Calculated properties

| formula | system | method | remark | Hf 4f7/2 binding energy shift relative to the substrate peak [eV] |
|---|---|---|---|---|
| am-HfO₂ with a surface OH concentration of 6.7 per nm² | surface Hf atom (bonded to 6 O, and to F of the adsorbate; 3.1 Å below the adsorbate-free surface's top heavy atom) beside reacted CF2 (turned into CHF2 (with H from the slab, on Hf and O)), coverage 0.84 per nm² | PBEsol ΔSCF on r2SCAN+rVV10 geometries | its lab check passed, but had no case like this; one small patch, and a learned potential made the glass; other products may be lower; less sure for a transition metal in a compound | 0.58 |